Simulation summary

Compound & Functional & Shortest bond from adsorbate C to surface Mo [Å] & Shortest bond from adsorbate O to surface Mo [Å] & C-H bond length within the adsorbate [Å] & C-O bond length within the adsorbate [Å] & O-H bond length within the adsorbate [Å] \\
\hline
CHOH adsorbed on Mo(111) & rev-vdW-DF2 & 2.20 & 2.21 & 1.10 & 1.49 & 1.00 \\